Calculated properties

- tetragonal CoPd$_3$S$_4$ (P4$_2$/m), (101) slab: GGA-PBEsol workfunction 5.31 eV
- monoclinic Co$_5$Ni$_2$ (C2/m), (112) slab: r²SCAN workfunction 4.98 eV